Computed values

- Tl3AgAl2F10 (Pmm2): rev-vdW-DF2 mass density 5.253 g/cm^3, average nearest-neighbour interatomic distance 1.994 Å, unit cell dimension a 6.102 Å, b lattice parameter 6.317 Å, c lattice constant 7.913 Å, mean Tl–neighbor distance (4 nearest neighbors) 2.737 Å
- hexagonal InLa3NiS7 (P6_3, hexagonal): r²SCAN total magnetization of the cell 4 μB, maximum atom-resolved spin moment 1.425 μB
- trigonal CoH6LiNa2 (P-3m1, trigonal), neutral point defect Li_{Co}, 60-atom supercell, referenced to the pure elements: GGA-PBEsol E_f 4.82 eV
- monoclinic C2N3Ti8 (C2/m, monoclinic), neutral point defect V_{Ti} (next to 1 C and 3 N), 26-atom supercell, referenced to the pure elements: PET-MAD-S 1.6 (machine-learned potential) E_f 4.32 eV
- CaNi2O5 (Pmmn), (100) surface, 5.4 Å film: r²SCAN magnetization M 0.25 μB/atom
- orthorhombic AgMg2Y (Cmcm, orthorhombic), neutral point defect Ag_{Mg}, 32-atom supercell, referenced to the pure elements: r²SCAN E_f 0.01 eV
- orthorhombic Cu3PtY4 (Pmm2, orthorhombic): vdW-DF2 formation energy per atom -0.65 eV/atom
- tetragonal Au3Ba2Ga4Pd (P-4m2, tetragonal), neutral point defect V_{Ba}, cell size N_atoms = 30: r²SCAN DOS within ~0.4 eV of E_F 0.485 states/eV per atom
- CaSi2 (I41/amd), Cd substituting for Ca, 1 in 18: r²SCAN unit cell dimension a 4.260 Å, c lattice constant 13.51 Å, mean dopant–neighbour distance over the 12 closest atoms 3.165 Å, relative change in volume per atom -0.108 %
- Sc11Ti2Cu13O26 (P1), far pair: r²SCAN (remark: doubtful: the cells may differ in a second way, such as a distortion that only some of them made, so their differences needn't come from the stated change) defect–defect interaction energy (negative if attractive) -0.591 eV
- VMo3, (010) film, about 9 Å thick ({110} on the underlying cubic axes), with Ta for the outermost V: GGA-PBEsol average nearest-neighbour interatomic distance 2.641 Å, thickness t measured between outermost atomic centres 6.659 Å, first-neighbor distance from a substitutional site to the film's host atoms 2.726 Å
- monoclinic Al2In3P3Sb2 (Cm, monoclinic), point defect Si_{P} (site 3 of 3), 1 of 9 replaced: vdW-DF (remark: doubtful: it includes the strain energy of another functional's geometry) substitutional energy 1.53 eV
- tetragonal Ag2Au5Cu (I4/mmm, tetragonal), (100) surface plane, 6.0 Å slab: GGA-PBEsol DOS within ~0.2 eV of E_F 0.318 states/eV per atom
- trigonal Nb5Ta4 (P-3m1, trigonal), (10-10) surface plane, 4.0 Å slab: r²SCAN DOS within ~0.2 eV of E_F 1.540 states/eV per atom
- Rb (I4/mmm), (001) surface, 16.0 Å film: MS1 calculated electronic band gap 0.00 eV; vs lab value: bulk Rb (Im-3m): band gap 0 eV (a metal, no gap)
- orthorhombic MoNiSi (Pnma, orthorhombic): r²SCAN volume 12.6 Å³/atom
- rhombohedral CGe3Te4Y8 (R-3m, rhombohedral), neutral point defect Y_{i}, cell size N_atoms = 32: HSE06 (remark: doubtful: the moment doesn't fit the electron count, so bands are partly filled on this k-mesh) calculated ε(lowest unoccupied) − ε(highest occupied) 0.000 eV, total magnetization of the cell 1.25 μB, maximum atom-resolved spin moment 0.164 μB
- As2Au4Ba, (100)-oriented slab, about 12 Å thick, orientation given in the ordered crystal's axes, with mercury in place of the outermost gold: GGA-PBEsol calculated electronic band gap 0.00 eV
- tetragonal CoFeNiPd (P4mm, tetragonal), neutral point defect V_{Pd}, 32-atom supercell, referenced to the pure elements: vdW-DF2 (remark: doubtful: it includes the strain energy of another functional's geometry) E_f -0.53 eV
- Ba3Ga2Ge2 (Immm), Sn substituting for Ga, 1 in 10: r2SCAN+rVV10 (remark: doubtful: it includes the strain energy of another functional's geometry) substitutional energy -0.09 eV
- TaNb2Si4Ge2 (P1): PET-OMAD-S (machine-learned potential) polycrystalline transverse sound velocity 3.879 km s⁻¹, elastic Debye temperature θ_D 519.1 K
- triclinic Cl2NbSe2 (P-1, triclinic), two-dimensional (2D) nanosheet, 2 monolayers: HSE06+D3 energy of cleavage 0.21 J/m²
- monoclinic Al4BGa3N8 (Cm, monoclinic), point defect In_{Ga} (site 2 of 2), 1 of 12 replaced: r²SCAN (remark: doubtful: the cell isn't fully relaxed) substitutional energy 1.99 eV
- trigonal Bi2CaO6 (P-31m, trigonal), (11-20) surface plane, 11.1 Å slab: r²SCAN ionization potential (IP) 7.46 eV
- monoclinic CdO5SiSn (C2/c, monoclinic), neutral point defect V_{Si}, cell size N_atoms = 48: rev-vdW-DF2 total magnetization of the cell 2 μB, maximum atom-resolved spin moment 0.393 μB
- NbW2MoTe8 (Pmm2), I substituting for Te (next to 1 Nb and 2 W), 1 in 16: SCAN (remark: doubtful: it includes the strain energy of another functional's geometry) substitutional energy -0.06 eV
- monoclinic Cd6S2SeTe3 (Cm, monoclinic), neutral point defect Cu_{i}, cell size N_atoms = 36: rSCAN calculated largest eigenvalue gap in the neighborhood of the Fermi level 0.816 eV, calculated ε(lowest unoccupied) − ε(highest occupied) 0.000 eV
- tetragonal Cd2HgSe3 (I-4m2, tetragonal), point defect Cl_{Se} (next to 4 Cd), 1 of 15 replaced: r²SCAN unit cell dimension a 4.378 Å, c lattice constant 18.50 Å, mean dopant–neighbour distance over the 4 closest atoms 2.824 Å, relative change in volume per atom 1.329 %
- tetragonal Br6DyLiRb2 (P4/mmm, tetragonal): HSE06 calculated electronic band gap 3.80 eV
- monoclinic F4K2O2Ru (C2/m, monoclinic), point defect Cl_{O}, 1 of 8 replaced: MVS total magnetization of the cell 3.006 μB, maximum atom-resolved spin moment 1.931 μB
- tetragonal BaGe2Mg2 (I4/mmm, tetragonal), point defect Li_{Mg}, 1 of 10 replaced: optB88-vdW substitutional energy -0.24 eV
- triclinic Br5ClKMgSb (P1, triclinic): GGA-PBEsol static ε_r 9.2